Calculated properties

At the HSE06 level, monoclinic Cs2Pb2S3 (#14) shows a calculated band gap of 1.6 eV. At the r2SCAN level, LaTaPt2Sn2 (Pmn21) shows a nearest neighbours (Ta–Pt) of 2.52 Å, a nearest neighbours (Pt–Sn) of 2.67 Å and a nearest neighbours (La–Pt) of 2.96 Å. At the r2SCAN+rVV10 shifted to the HSE06 gap level, C5H6AgClN2O4 (P-1) shows a refractive index at 589 nm (at 45° from a) of 1.61, a refractive index at 589 nm (at 42° from b) of 1.79 and a refractive index at 589 nm (another way at 45° from a) of 1.96. At the r2SCAN+rVV10 level, rhombohedral Cu4GaTe5 (#160) shows a volume of 25 Å³/atom. According to r2SCAN+rVV10, orthorhombic C4N4S4Cl2 (#61) has an electron mass (along c) of 1.2 m_e, an electron mass (along b) of 1.7 m_e and an electron mass (along a) of 7.6 m_e. According to r2SCAN+U+rVV10, monoclinic BaCo2Cl6 (#15) has a volume of 27 Å³/atom. According to r2SCAN, rhombohedral CeCr4S8 (#166) has an electrons per atom (filled shells, Ce 5d) of 2.0, an electrons per atom (filled shells, Ce 4f) of 1.1, a band centre from the valence band top (filled shells, Ce 4f) of -1.42 eV, an electrons per atom (filled shells, Cr 3d) of 4.7, a band centre from the valence band top (filled shells, Cr 3d) of -2.29 eV and an electrons per atom (filled shells, S 3p) of 4.6. According to r2SCAN+U, monoclinic ZnCoTe3O8 (#5) has a mean Bader charge (Zn) of 1.41 e, a mean Bader charge (Co) of 1.45 e, a mean Bader charge (Te) of 2.37 e and a mean Bader charge (O) of -1.24 e. According to r2SCAN + SOC, monoclinic Ca2HfTiO6 (#14) has a valence spin splitting of 0.00 meV, a valence spin splitting coefficient α of 0.00 eV Å, a conduction spin splitting of 0.00 meV and a conduction spin splitting coefficient α of 0.00 eV Å. At the r2SCAN level, Ca3Sn2N2 (I4/mmm) shows a volume of 20 Å³/atom. At the r2SCAN level, tetragonal HfTiCoIn (#99) shows a calculated band gap of 0.0 eV. According to r2SCAN+rVV10, monoclinic Cs3RbTl2Br6 (#12) has a mean electron effective mass of 0.64 m_e. At the r2SCAN level, orthorhombic Mg5AgAu6 (#71) shows a resistivity times mean free path along worst axis of 12.1 ×10⁻¹⁶ Ω m². According to r2SCAN+U, monoclinic Pu2Br3F2 (#12) has an energy above hull of 21 meV/atom and a density of 6.87 g/cm³. According to r2SCAN, orthorhombic Pt5Zn2Si (#55) has an interband ε2 (3 eV) of 12 and an interband ε2 (5 eV) of 7.4. According to r2SCAN, monoclinic K3NpZr2S6 (#12) has a states at Fermi level with spin-orbit coupling of 0.20 per eV per atom. According to r2SCAN+rVV10, tetragonal Cs2CuCl7 (#139) has a formation energy of -1.3 eV/atom. According to r2SCAN, tetragonal VFePdPt (#119) has a site moments (V) of -1.89 μB, a site moments (Fe) of 3.11 μB, a site moments (Pd) of 0.14 μB and a site moments (Pt) of 0.23 μB. At the r2SCAN+rVV10 level, triclinic Na4Ge2Te5 (#2) shows a distance to the next valence band of 0.10 eV. At the r2SCAN+rVV10 level, orthorhombic GaSBr (#29) shows a hole density of states mass of 4.2 m_e, an effective density of valence states at 300 K of 2.2e+20 per cm³ and a distance to the next valence band of 0.01 eV. According to r2SCAN + SOC, NaGe2O2(AsO4) (C2/c) has a valence spin splitting of 0.00 meV, a valence spin splitting coefficient α of 0.00 eV Å, a conduction spin splitting of 0.00 meV and a conduction spin splitting coefficient α of 0.00 eV Å. According to r2SCAN, orthorhombic NiSbAs (#31) has a colour CIELAB (L*) of 82, a colour CIELAB (a*) of -1, a colour CIELAB (b*) of 0.00 and a colour CIELAB (C*) of 1. At the r2SCAN level, tetragonal Mg4Ag15Ga (#123) shows a colour CIELAB (L*) of 92, a colour CIELAB (a*) of 0.00, a colour CIELAB (b*) of 20 and a colour CIELAB (C*) of 20. At the r2SCAN level, monoclinic MnAs4 (#12) (remark: metallic, and in good metals electrons carry most of the heat) shows a bulk over shear modulus of 1.41, a longitudinal sound speed of 3.76 km/s, a transverse sound speed of 2.27 km/s, a mean sound speed of 2.51 km/s, a Debye temperature of 270 K and a minimum lattice thermal conductivity of 0.60 W/(m K).